DFT results

* Mo(110) with Cr in a quarter of its top layer: PBEsol (remark: the added element's arrangement is assumed) first moment of the d-projected DOS of top-layer Cr, relative to the Fermi level -0.12 eV, first moment of the d-projected DOS of top-layer Mo, relative to the Fermi level -0.21 eV
* w-AlN, point defect Cr_{Al}, charge state +1, 2 unpaired electrons, free-carrier scattering neglected, defect concentration 1 × 10²⁰ cm⁻³: HSE06 (partly with r2SCAN force constants) + T-matrix and Boltzmann transport (remark: the same calculation in r2SCAN missed its lab check on dopants that give free carriers; the defect's scattering is probably a little low; leaves out scattering by the defect's spin or reorientation) average phonon-defect scattering rate at 2 THz 0.20 ns⁻¹, average phonon-defect scattering rate at 3 THz 1.3 ns⁻¹, average phonon-defect scattering rate at 4 THz 5.7 ns⁻¹, average phonon-defect scattering rate at 6 THz 97 ns⁻¹, average phonon-defect scattering rate at 8 THz 62 ns⁻¹, average phonon-defect scattering rate at 12 THz 52 ns⁻¹
* fluorinated (111) surface of cubic bixbyite In₂O₃, 3.4 F atoms/nm², ligand transfer F* + SiHCl(CH3)2 → Cl* + SiHF(CH3)2, which hands Cl to a top In atom (originally bonded to 3 O and 3 F), simulation cell with a 1.78 nm² cross-section parallel to the surface: r2SCAN+rVV10 Cl-In separation at the saddle point (bond formed in the reaction) 3.97 angstrom, Si-F separation at the saddle point (bond formed in the reaction) 1.97 angstrom, Si-Cl separation at the saddle point (bond broken in the reaction) 2.37 angstrom, F-In separation at the saddle point (bond broken in the reaction) 2.29 angstrom, lower bound on the imaginary frequency of the transition state 170 cm⁻¹
* gas-phase ion-pair formation e⁻ + Mo(NtBu)2(OH) → Mo(NtBu)2⁺ + OH⁻ + e⁻: r2SCAN-D4//ωB97X-D3(BJ) (remark: not checked against measurements) thermodynamic energy threshold E_thr at 0 K 9.29 eV
* a-InGaZnO₄ (low density, 4.75 g/cc), O atom (neighbours Ga at 1.79 Å (which has 3 O), Zn at 1.92 Å (4 O), In at 2.15 Å (5 O); 2.66 Å from the defect) at an O vacancy (charge +1; the missing O was bonded to 1 In and 2 Ga; nearest metals Ga at 1.9 Å, In at 2.2 Å, Ga at 2.6 Å, Zn at 3.2 Å and Zn at 3.3 Å): LAK on r2SCAN geometries (remark: a learned potential made the glass; this form is never the stable one in HSE06) spin-up minus spin-down s-electron count in the atomic PAW sphere 0.007 electrons, p-orbital spin population in the atom's PAW sphere 0.063 electrons
* cubic BAs (space group F4̄3m), point defect P_{B}, neutral charge state, defect density 1×10²⁰ cm⁻³: PBEsol (partly with r2SCAN force constants) + T-matrix and Boltzmann transport (remark: the same calculation in r2SCAN missed its lab check; rough, as its electronic state depends on the k-points; the force constants are rough) lattice thermal conductivity κL at 300 K in the mass-only approximation for defect scattering 696 W m⁻¹ K⁻¹, lattice thermal conductivity at 300 K with defect scattering from force-constant changes only 105 W m⁻¹ K⁻¹
* gas-phase dissociative ionization e⁻ + AlH2(NEt2) → AlH(NEt2)⁺ + H + 2 e⁻: CCSD(T)//ωB97X-D3(BJ) (remark: not checked against measurements) thermodynamic energy threshold E_thr at 0 K 9.76 eV
* one Fe atom on free-standing pristine monolayer InSe, at the transition state for passing through: r2SCAN+rVV10 perpendicular distance from the mid-plane of the sheet 1.73 angstrom, Bader partial charge of iron 0.40 e, Hirshfeld spin moment of Fe 2.50 Bohr magnetons, total spin moment M_tot 2 Bohr magnetons, minimum Fe–Se separation 2.38 angstrom, minimum Fe–In separation 2.50 angstrom
* heterobilayer with MoS₂ on top of polar CuBiP₂S₆, commensurate 2×2 on 1×1 cell with the polar layer strained, on reversal of that layer's dipole to point toward MoS₂ instead of away: rev-vdW-DF2 (remark: not checked against measurements) ΔE per unit area -1.10 meV/Å^2, change in the vacuum electrostatic potential offset V_top − V_bottom 0.535 V, variation of the conduction band offset (CBO), taken as MoS₂ minus the polar layer -0.364 eV, mean electrostatic potential shift Δφ at the atoms of MoS₂ minus that at the atoms of the polar layer 0.271 V
* monoclinic HfO₂ (space group P2₁/c), nearest-neighbor Si_{Hf}–Vac_{O} pair, charge -1, spin 1/2, on the O site with 3 Hf at a mean 2.08 Å, about C1 symmetry, nucleus: O with 1 Si at 1.70 Å and 2 Hf at 2.08 to 2.19 Å, 1.7 Å from the atom with the most spin: HSE06 principal component of A(¹⁷O) with the smallest absolute value -22.1 MHz, oxygen-17 hyperfine interaction tensor eigenvalue with the middle absolute value -23.6 MHz, ¹⁷O principal hyperfine coupling constant (largest in magnitude) -42.0 MHz, A_iso^core(¹⁷O) 4.03 MHz
* monoclinic ZrO2 (space group P21/c), Rh on Zr's site, net spin 1 μB at charge 0 and 0 μB at charge -1: r2SCAN (remark: such energies were too low in their lab check) photon energy of vertical emission on electron capture at charge 0, if radiative 2.05 eV, E_opt (vertical), electron photoionization to the conduction band from charge -1 3.51 eV
* amorphous InGaZnO_x (In/Ga/Zn molar ratio 3/1/2), In atom (with a share of the trapped electrons; neighbours O at 2.05, 2.18, 2.23 and 2.25 Å; nearest metal In at 2.88 Å; 5.35 Å from the defect) at interstitial H (charge -1; as a hydroxyl; nearest metals Zn at 2.3 Å, Zn at 2.5 Å, In at 2.8 Å, In at 2.8 Å and Zn at 2.9 Å): LAK on r2SCAN geometries (remark: such values missed their lab check, which had only other elements; a learned potential made the glass; it may ionize in a larger cell; metals trap two of the electrons, and in HSE06 such forms are almost never as stable as charge +1; the sign means little, as η is near 1) indium-115 quadrupolar coupling C_Q -252 MHz, EFG tensor asymmetry 0.84
* dissociation of adsorbed AlH₃(N(CH₃)₃) into adsorbed AlH₃ and adsorbed N(CH₃)₃ on Al/Co-terminated CoAl(110): harmonic transition-state theory on optB88-vdW//rev-vdW-DF2 (remark: the same calculation in rev-vdW-DF2 missed its lab check on barriers; it probably has a faster way to split) log10(kf/s⁻¹) at 200 °C 6.5, log10(kf/s⁻¹) at 300 °C 7.9, log10(kf/s⁻¹) at 400 °C 8.8, log10 of the backward rate constant in site⁻¹ s⁻¹ at 300 °C and unit coverages 9.4, reactive sticking coefficient at 300 °C (log10) 0.0
* α-cristobalite SiO₂(101) surface with 4.9 single silanol groups per nm², band of the bend of CH bonded to two C and Hf (mixed with the rock of CH3 bonded to N; the 3rd highest in wavenumber of 6 such; 2 modes per cell) at the reacting site after the step O-H* + HfCp(NMe2)3 → O-Hf(C5H5)(NMe2)2* + HNMe2, cell covering 1.6 square nanometres: rev-vdW-DF2 (remark: such values missed their lab check in r2SCAN+rVV10; the product may have lower forms) harmonic band position averaged over modes with intensities as weights 1055 cm⁻¹
* aqueous cleavage of the Si-N bond of Si(OH)3-NH2 (a cluster model of silicon nitride) by NH2OH (by its O), 3 additional explicit water molecules, 1 M etchant, associative mechanism: r2SCAN-D4/SMD//B3LYP-D4 (remark: this method missed its lab check; ωB97M-V's Si-N barriers are far below those from measured etch rates) activation free energy at 25 °C (largest rise from the reactants or any earlier minimum) 37.0 kJ mol⁻¹, log10 of the Eyring rate constant per bond (s⁻¹) at 25 °C and 1 M etchant 6.3
* one H atom on free-standing monolayer h-BN with a divacancy, at its landing spot on the sheet: HSE06-D3(BJ) on r2SCAN+rVV10 geometries net spin magnetic moment μs 1 Bohr magnetons, calculated electronic bandgap at the Gamma point (periodic sheet, 70 atoms) 2.48 eV